DFT results

compound & symmetry & case & method & remark & result \\
\hline
gas-phase dissociation InMe2(OCH2CF3)⁺ → InMe(OCH2CF3)⁺ + CH3 & - & - & ωB97M-V//ωB97X-D3(BJ) & not checked against measurements & dissociation energy D_0 0.61 eV \\
amorphous indium gallium zinc oxide with an atomic ratio of In:Ga:Zn = 1:3:6 & - & O atom (bonded to 1 In and 3 Zn; to 3 Zn without the defect; 3.48 Å from the defect) at interstitial H (charge -1; as a hydroxyl; nearest metals Zn at 2.5 Å, Zn at 2.6 Å, Zn at 2.7 Å, Ga at 2.8 Å and Ga at 2.8 Å) & r2SCAN & not checked against measurements; a learned potential made the glass; metals trap two of the electrons, and in HSE06 such forms are almost never as stable as charge +1; without the cell's charged background, about 0.2 eV higher per unit of positive charge; with the core hole its sign may differ & initial-state O 1s core-level binding energy shift relative to the O average in the defect-free film -0.26 eV; initial-state contribution to the O 1s binding energy shift, referenced to the same atom with no defect present -0.01 eV \\
Si & - & substitutional cobalt impurity, charge -1, spin 1, about Cs symmetry, nucleus: Si with 4 Si at 2.33 to 2.36 Å, 3.89 Å from the atom with the most spin, mean of 4 alike & HSE06 & - & local spin population from Voronoi analysis 0.017 electrons; integrated s spin density inside the atomic PAW sphere 0.002 electrons; l = 1 component of the spin population in the atom's PAW sphere 0.004 electrons; Nd↑ − Nd↓ in the atom's PAW sphere 0.001 electrons \\
Fe substituting for Ti at the 180° domain wall on (100) in tetragonal PbTiO3 & - & with a and b clamped to SrTiO3, charge -1, defect at (0.5, 0.5, 0.5) of the non-polar parent's cell, one defect per 65 Å² of wall & r²SCAN+rVV10 & - & shortest bond distance around Fe at the energetically preferred domain-wall site 1.90 Å; Bader charge of Fe at its most stable site at the domain wall 1.85 e; magnetic moment of Fe (at its best place at the wall) 4.04 μB; d_min(Fe) in the preferred domain 1.85 Å; Bader charge of Fe in its preferred domain 1.84 e; magnetic moment of Fe (in its preferred domain) 4.04 μB \\
amorphous HfO2 with 6.7×10¹⁴ OH/cm² & - & reaction O-H* + Hf(OtBu)4 → O-Hf(OtBu)3* + tBuOH (Hf(OtBu)4 = tetrakis(tert-butoxo)hafnium) at a full inhibitor layer of butylphosphonic acid (bound by BuPO3H2 + OH* → PC4H10O3* + H2O; 3.3 per nm²), less one molecule per cell,, 1.19 nm² cell & r²SCAN+rVV10 & not checked against measurements; a surface atom is drawn up, over an unknown barrier; an unconfirmed saddle; crowded by its periodic images; one patch of a glass that a learned potential made & Ea from the adsorbed state 0.99 eV \\
bond scission in Ti(CH3)2* yielding Ti(CH2)(CH3)* + H* on Si-terminated TiSi(210) (axes chosen so that b < c < a) & - & - & rev-vdW-DF2 & - & d(C–H) at the transition state for the bond being cleaved 1.76 Å; magnitude of the TS imaginary frequency with the slab atoms held fixed 901 cm⁻¹; net charge on the adsorbate at the saddle point (Bader partitioning) -0.33 e; zero-point vibrational energy correction to the forward reaction barrier -0.16 eV \\
amorphous indium gallium zinc oxide with an atomic ratio of In:Ga:Zn = 5:1:3 & - & O atom (bonded to 4 Zn; 2.81 Å from the defect) at an O vacancy holding one H (charge +1; as H on metal; the missing O was bonded to 2 In and 2 Zn; nearest metals Zn at 1.7 Å, In at 2.5 Å, In at 2.7 Å, Zn at 2.8 Å and Ga at 3.1 Å) & HSE06 on r²SCAN geometries & such values missed their lab check; a learned potential made the glass; includes a lasting rearrangement of the glass & NQCC C_Q for ¹⁷O 2.45 MHz \\
bare Mo(110) slab & - & surface Mo atom (bonded to 10 Mo, and to Si and Cl of the adsorbate; 0.1 Å above the adsorbate-free surface's top heavy atom; one of 3 alike) beside reacted SiHCl3 (split into SiH (on Mo) and 3 × Cl (on Mo)), coverage 0.89 per nm² & r²SCAN on r²SCAN+rVV10 geometries & other products may be lower & Bader atomic charge q(Mo) in the electronic ground state 0.14 e; QTAIM charge of Mo in the presence of the core hole, including the hole's charge -0.33 e; range of initial-state Mo 3d5/2 core-level shifts among like atoms (max − min) 0.14 eV \\
TiSi2 & Cmcm & C on Si's site, the 4c Si site whose nearest neighbor is Si at 2.51 Å & PBEsol & not checked against measurements & formation energy relative to the most stable C site in the extreme Ti-rich limit, where a native defect has zero formation energy 1.16 eV; formation energy relative to the most stable C site in the extreme Si-rich limit, where a native defect has zero formation energy 1.85 eV; ΔEf relative to the most stable C site (midpoint chemical potentials) 1.16 eV \\
reaction H2O* + O* → 2 OH* on Al-terminated γ-TiAl(110) & - & - & RPBE//rev-vdW-DF2 & - & energy barrier measured from the isolated adsorbed reactants 0.02 eV \\
methylated a-SiO2 (SiOCH model) with 2.8 Si-CH3 and 1.4 OH per nm² & - & H2 adsorbed on a full inhibitor layer of acetic acid (bound by AcOH + OH* → C2H3O2* + H2O; 0.7 per nm²), 1.45 nm² cell & transition-state theory on HSE06-D3(BJ)//r²SCAN+rVV10 & r2SCAN+rVV10 missed its lab check on layers' densities and losses; one patch of a glass that a learned potential made; the slab may have a lower form & common logarithm of k_des in s⁻¹ for the molecularly adsorbed species leaving intact at 150 °C 12.4; common logarithm of k_des in s⁻¹ for the molecularly adsorbed species leaving intact at 250 °C 12.4; common logarithm of k_des in s⁻¹ for the molecularly adsorbed species leaving intact at 350 °C 12.4; common logarithm of k_des in s⁻¹ for the molecularly adsorbed species leaving intact at 450 °C 12.4 \\
gaseous TiCl2(OMe)2 & - & name: dichlorodimethoxotitanium & PBE0-D3(BJ)//ωB97X-D3(BJ) & not checked against measurements & first vertical ionization energy 10.31 eV; adiabatic ionization energy 9.82 eV; VEA 0.79 eV; adiabatic electron affinity EA_ad 1.59 eV; anion vertical electron detachment energy (VEDE) 2.23 eV \\
Cu & Fm-3m & decohesion at a (111) layer of bismuth atoms substituting for copper, 4.52 Bi per nm² or 1 per 4 primitive cells of the plane, neutral cell, cut between atomic planes 2.06 Å apart, with Bi in the crystal before cleaving & r2SCAN & the guests by themselves already part the crystal & Bader charge on Bi 0.08 e; d_min(Bi-Cu) 2.768 Å; sheet-normal dilatation 1.40 Å \\
selenium–lead neutral-atom pair in isolation & - & lowest electronic state found, classical scattering by the repulsive part of the potential, by centre-of-mass energy & scalar-relativistic PBE0 & not checked against measurements & momentum transfer cross-section σmt at a collision energy of 100 eV 5.15 Å²; momentum transfer cross-section σmt at a collision energy of 300 eV 3.34 Å²; momentum transfer cross-section σmt at a collision energy of 1000 eV 1.91 Å²; momentum transfer cross-section σmt at a collision energy of 3000 eV 1.05 Å² \\
first transition state in the aqueous cleavage of the Si-O bond of Si(OSiH3)3-OH (a cluster model of SiO2) by HO2⁻ (keeping its O-O bond) & - & 3 further explicit waters, etchant at 1 mol/L, associative path; at this point: Si-O forms & ωB97M-V/SMD//B3LYP-D4 & - & Wiberg bond order between the central Si and the leaving O 0.76; q_IAO(central Si) 1.88 e; leaving-oxygen IAO charge -0.93 e; Wiberg bond index (WBI) for the incipient Si–O bond 0.21 \\
InGaZnO4 & P2/m & nitrogen at the oxygen position adjacent to aluminum at the zinc position, Ga and Zn ordered in rows, charge +1, spin 1/2, on the O site with 2 Ga and 2 Zn at a mean 2.03 Å, about Cs symmetry, nucleus: N with 1 Al at 1.91 Å and 2 Ga at 1.96 to 1.97 Å, part of the defect and with the most spin & r²SCAN on HSE06 geometries & in a test radical the isotropic part was over 25% off the all-electron value & ¹⁴N isotropic hyperfine coupling constant 56.9 MHz; ¹⁴N dipolar HFCC A_dip (A∥ = A_iso + 2A_dip) 38.8 MHz \\
Gd-doped wurtzite AlN with Gd on 33.3% of cation sites & - & (0001) film at -2% biaxial strain, one quasi-random Al32Gd16N48 cell, single domain & PBEsol & the same calculation in r2SCAN+rVV10 missed its lab check & effective d33 of a film clamped by its substrate, along the film normal 5.54 pm/V \\
amorphous In-Ga-Zn oxide (In:Ga:Zn = 4:1:1) & - & In atom (bonded to 6 O; 3.58 Å from the defect) at an O vacancy holding two H (charge 0; as two H on metals; the missing O was bonded to 3 In and 1 Zn; nearest metals In at 2.1 Å, In at 2.1 Å, In at 2.1 Å, In at 3.3 Å and In at 3.8 Å) & LAK on r²SCAN geometries & such values missed their lab check, which had only other elements; a learned potential made the glass; includes a lasting rearrangement of the glass & indium-115 quadrupolar coupling C_Q 126 MHz \\
the reaction Ti(C2H5)F3* → Ti(C2H4)F3* + H* on Al-terminated Al3Ti(110) & - & - & harmonic transition-state theory on RPBE//rev-vdW-DF2 & the barrier may be too low, as DFT didn't follow the whole path & log10(kf/s⁻¹) at 200 °C 6.8; log10(kf/s⁻¹) at 300 °C 7.9; log10(kf/s⁻¹) at 400 °C 8.7; log10 of the reverse rate constant in s⁻¹ at 300 °C, per site at unit coverages 12.6 \\
amorphous Al2O3 with 7.2 OH per nm² & - & reaction O-H* + MoO2Cl2 → O-MoO2Cl* + HCl at a full inhibitor layer of 1-octanethiol (bound by OctSH + OH* → C8H17S* + H2O; 4.5 per nm²), 1.11 nm² cell & HSE06-D3(BJ)//r²SCAN+rVV10 & not checked against measurements; one patch of a glass that a learned potential made; the separated products may be too high; the slab has a lower form & reaction energy between isolated reactants and isolated products 0.59 eV \\
hydroxylated rutile SnO2(110), with 4.7 terminal OH and 4.7 bridging OH per nm², after replacing 0.8 OH per nm² by Cl & - & reaction OH(surface) + HCl(g) → Cl(surface) + H2O(g), 1.29 nm² cell & HSE06//r²SCAN+rVV10 & not checked against measurements; sensitive to the slab's thickness & mean reaction energy between zero coverage and this coverage -0.39 eV \\
gas-phase dissociation Te2 → Te + Te & - & parent molecule: ditellurium & CCSD(T)//ωB97X-D3(BJ) & not checked against measurements & bond dissociation energy at 0 K 2.24 eV \\
amorphous silicon oxycarbide with 9% C and no H (modelled as Si42C10O64) & - & one CO molecule & rev-vdW-DF2 on r²SCAN+rVV10 geometries & not checked against measurements; the glass is a bond-switching model; for the intact gas, which may also react with the glass & solution energy at the most stable site (relative to the free gas, negative if bound, median of 5 cells) -0.33 eV \\
tetragonal Hf0.5Zr0.5O2 (P42/nmc) whose cation sites are 6.25% La and 6.25% Sc and whose O sites are 3.12% vacant for charge compensation & - & stress-free, one quasi-random Hf14Zr14La2Sc2O62 cell & r2SCAN & not checked against measurements; the tetragonal cell is distorted, and is tetragonal only on average & ⟨ε∞⟩ 4.82 \\
a-Si3N4 surface bearing 4.3 NH2 groups and 4.3 NH groups per nm² & - & tris(acetylacetonato)ruthenium adsorbed on a full inhibitor layer of acetic acid (bound by AcOH + NH2* → C2H3O2* + NH3; 4.3 per nm²), less one molecule per cell,, 1.16 nm² cell, gas at 10 Pa & transition-state theory on r²SCAN+rVV10 & not checked against measurements; one patch of a glass that a learned potential made; the slab has a lower form; with estimated vibrations & lg θeq for molecular adsorption at 250 °C, with no reactions considered -5.0 \\
dipolar dissociation (DD) channel e⁻ + Ru(OH)4 → [OH]⁻ + [Ru(OH)3]⁺ + e⁻ (gas phase) & - & - & r²SCAN-D4//ωB97X-D3(BJ) & not checked against measurements & minimum energy thermochemically required for the reaction at 0 K 9.53 eV \\
the gas-phase dissociative ionization e⁻ + Sn(NEtMe)2 → Sn(NEtMe)⁺ + NEtMe + 2 e⁻ & - & - & r²SCAN-D4//ωB97X-D3(BJ) & not checked against measurements & minimum energy thermochemically required for the reaction at 0 K 8.51 eV \\
Si dangling bond (backed by three N) near the interface of SiO2 on Si3N4 (model 2) & - & 2.3 Å into the amorphous Si3N4 from interface 1 & TASK & one site in one model; shallow levels aren't counted & stable charge state at the VBM of amorphous Si3N4 1 e; stable charge state with the Fermi level at the conduction band minimum of a-Si3N4 -1 e \\
Ru(0001)-p(2×2)-O (θ = 1/4, hcp sites) & - & C atom (bonded to F and 2 C, and to Ru of the surface; one of 2 alike) of intact adsorbed hexafluorobutadiene, coverage 0.99 per nm² & r²SCAN ΔSCF on r²SCAN+rVV10 geometries & not checked against measurements; at best metastable, as a reacted form is lower; a bond of the surface opens & core-level C 1s binding-energy shift (relative to C bonded to 2 C and F in gaseous C4F6, after adding the adsorbate-free surface's work function) -2.92 eV; initial-state part of the C 1s shift (relative to C bonded to 2 C and F in gaseous C4F6, after adding the adsorbate-free surface's work function) 0.35 eV; final-state (screening) part of the C 1s shift (relative to C bonded to 2 C and F in gaseous C4F6, after adding the adsorbate-free surface's work function) -3.27 eV \\
the gas-phase reaction [Sb(OiPr)3]2 → 2 Sb(OiPr)3 & - & - & r²SCAN-D4//PBE0-D3(BJ) & not checked against measurements & ΔH_diss(298 K) 56.2 kJ mol⁻¹ \\
Ge on S's site in free-standing monolayer GeS (puckered) & - & - & HSE06 & the same atoms are lower as another defect; such values missed their lab check & transition level ε(+/0) measured from the VBM 0.21 eV; transition level ε(+/0) measured down from the CBM 2.24 eV; vacuum-aligned ε(+1/0) -5.38 eV; transition level ε(0/-) measured from the VBM 1.73 eV; transition level ε(0/-) measured down from the CBM 0.72 eV; vacuum-aligned ε(0/-1) -3.86 eV \\
t-ZrO2 (P42/nmc) & - & clamped to the polar phase's (111) plane at 0% biaxial strain, in its own lowest orientation & r²SCAN+rVV10 & - & cell volume normalized per cation site 33.65 Å³; σ∥ (mean in-plane stress, tensile positive) 0.3 GPa \\